DFT results

Task: estimate the r2SCANh result for CdAs2 [I4122, No. 98].
Answer: net moment 0.00 μB per atom

Q: What does r2SCAN+rVV10 give for Nb5B6 [Cmmm, No. 65]?
A: The net moment is 0.00 μB per atom.

Task: estimate the DFT (r2SCAN) result for Pt3Cd2Ge [R-3m, No. 166].
Answer: net moment 0.00 μB per atom

Q: What does DFT (r2SCAN) give for Mo2F [Pbcn, No. 60]?
A: The net moment is 0.00 μB per atom.

Task: estimate the DFT (PBEsol) result for L21 LuCu2In.
Answer: net moment 0.00 μB per atom

Task: estimate the r2SCAN+rVV10 result for Ca2Al2O5 [Ima2, No. 46].
Answer: net moment 0.00 μB per atom

Task: estimate the r2SCAN+U result for 21R hexagonal perovskite Ba7Ca2Mn5O20.
Answer: net moment 0.00 μB per atom

Task: estimate the r2SCAN+rVV10 result for HfZr2Si2 [P4/mbm, No. 127].
Answer: net moment 0.00 μB per atom

Q: What does DFT (r2SCAN) give for Th5C4 [R-3m] (remark: the magnetic order is undecided)?
A: The net moment is 0.07 μB per atom.

Task: estimate the DFT (r2SCAN) result for Lu2RuSn2 [C2/m, No. 12].
Answer: net moment 0.00 μB per atom

Q: What does DFT (r2SCAN) give for URhGa5 [P4/mmm]?
A: The net moment is 0.00 μB per atom.

Task: estimate the DFT (r2SCAN) result for Fe3Pd13 [Im-3m, No. 229].
Answer: net moment 0.89 μB per atom

Q: What does DFT (r2SCAN) give for SrNdCoO4 [I4mm] (remark: 4f moments left out)?
A: The net moment is 0.00 μB per atom.

Task: estimate the DFT (r2SCAN) result for Mg2OSe [I-42d, No. 122].
Answer: net moment 0.00 μB per atom

Q: What does r2SCAN+rVV10 give for Ag2GaSe3 [Cc]?
A: The net moment is 0.00 μB per atom.

Q: What does DFT (r2SCAN) give for Fe3Al2Si3 [P-1, No. 2]?
A: The net moment is 0.00 μB per atom.

Task: estimate the r2SCAN+rVV10 result for Sr3CuAu2 [Pnma, No. 62].
Answer: net moment 0.00 μB per atom

Task: estimate the DFT (r2SCAN) result for La3RuGe3 [C2/m, No. 12] (remark: the magnetic order is undecided).
Answer: net moment 0.00 μB per atom

Q: What does r2SCAN+rVV10 give for Ag2GeTeSe2 [Imm2, No. 44]?
A: The net moment is 0.00 μB per atom.

Task: estimate the r2SCAN+rVV10 result for TiPt2Cu [I4/mmm, No. 139].
Answer: net moment 0.00 μB per atom

Q: What does DFT (r2SCAN) give for Mn3GaAl2 [Cmmm]?
A: The net moment is 0.00 μB per atom.

Q: What does DFT (r2SCAN) give for half-Heusler TiPdSn [F-43m, No. 216]?
A: The net moment is 0.00 μB per atom.

Task: estimate the DFT (r2SCAN) result for Ba3MgSi2O8 [C2/c, No. 15].
Answer: net moment 0.00 μB per atom

Q: What does DFT (r2SCAN) give for Y5W2O12 [C2/m, No. 12] (remark: the magnetic order is undecided)?
A: The net moment is 0.00 μB per atom.